DFT results

We ran r2SCAN on Ag2Na3H5 [C2/m] (remark: without LO-TO splitting) and found that its maximum zone-center phonon frequency (no LO-TO splitting) is 1405 cm-1.
We ran PBEsol on K3InCl6 [R-3] and found that its average ε∞ is 2.619, its zero-frequency electronic refractive index (directional average) is 1.618 and its ne − no is 0.019.
We ran r2SCAN on CaMgPd2Ga2 [P-3m1] and found that its volume per atom is 19.0 Å3/atom.
When γ-tellurium(IV) oxide (+4.5% [010]/[001] shear strain) is calculated with PBEsol, the static εr is 17.7. Measurements on unstrained TeO2 (P41212) find a static permittivity of 23.4 (single crystal, 298 K).
When GeScSbSe [P3m1] is calculated with LDA, the heat of formation is -0.53 eV atom⁻¹.
When Y2ZnGeO6 [R3] is calculated with LDA, the Voigt–Reuss–Hill shear modulus is 62.42 GPa, the Hill-averaged Young's modulus is 163.1 GPa, the single-crystal elastic constant C11 is 310.1 GPa, the single-crystal elastic constant C12 is 169.5 GPa and the single-crystal elastic constant C13 is 83.48 GPa.
We ran LDA+U on CuPN2 [I-42d] and found that its calculated VBM–CBM gap is 2.51 eV.
We ran r²SCAN+D3(BJ) on GeNH6F [R3m] and found that its minimum optical phonon frequency ω_min at the Γ point (imaginary modes negative) is -233.7 cm-1.
When VIr [Pm-3m] is calculated with PET-OMat-S (machine-learned potential) (remark: without LO-TO splitting), the maximum zone-center phonon frequency (no LO-TO splitting) is 115 cm-1.
When ZnYScAl [F-43m] is calculated with LDA, the N(E) within ~0.2 eV of EF is 0.630 states/eV per atom, the Fermi velocity averaged over the Fermi surface is 3.328 10⁵ m/s, the Voigt–Reuss–Hill shear modulus is 44.56 GPa, the Hill-averaged Young's modulus is 112.6 GPa, the single-crystal elastic constant C11 is 106.7 GPa and the single-crystal elastic constant C12 is 65.51 GPa.
We ran HSE12s on ordered Sc0.75Ga0.25N [I4/mmm] (under an applied pressure of 10 GPa) and found that its calculated VBM–CBM gap is 1.73 eV.
When WAl [Fd-3m] is calculated with PBEsol, the minimum optical phonon frequency ω_min at the Γ point (imaginary modes negative) is 151.4 cm-1 and the electron MFP at 300 K is 11.25 nm.
When NaZr2BiTe2 [R-3m] (at 4.5 GPa) is calculated with PBEsol (remark: without LO-TO splitting), the maximum zone-center phonon frequency (no LO-TO splitting) is 216 cm-1.
When Sr2AgAs [R-3m] is calculated with PBEsol, the calculated minimum direct band gap is 0.470 eV.
We ran rev-vdW-DF2 on ZrSnSe4 [P2/m] and found that its N(E) within ~0.2 eV of EF is 0.309 states/eV per atom.
We ran LAK on RhZnCu4 [F-43m] and found that its N(E) within ~0.2 eV of EF is 0.471 states/eV per atom.
We ran r²SCANh on carborundum [P42/mnm] and found that its calculated minimum direct band gap is 3.920 eV. When SiC (cubic, F-43m) is measured, the smallest direct gap is 6.0 eV (300 K).
When fcc zinc metal is calculated with LDA, the N(E) within ~0.2 eV of EF is 0.277 states/eV per atom and the Fermi velocity averaged over the Fermi surface is 13.98 10⁵ m/s.
We ran HSE06 on GaBAs2 [R3m] (under an applied pressure of 7.5 GPa) and found that its calculated minimum direct band gap is 1.392 eV.
When Pb3HgSeTe3 [Amm2] is calculated with PBEsol (remark: without LO-TO splitting), the maximum zone-center phonon frequency (no LO-TO splitting) is 142 cm-1.
When ordered MgSe0.5Te0.5 [R-3m] (ε_[1-100] = +1%, uniaxial) is calculated with r2SCAN, the calculated minimum direct band gap is 1.883 eV.
We ran r2SCAN on CsKTe [P42/mmc] and found that its minimum optical phonon frequency ω_min at the Γ point (imaginary modes negative) is 37.87 cm-1.
When PbZn3Hg2S5Se [Cm] is calculated with r²SCAN+rVV10, the volume per atom is 23.3 Å3/atom.
We ran HSE06 on SrH2PbO2Cl2 [Cm] and found that its calculated VBM–CBM gap is 4.65 eV.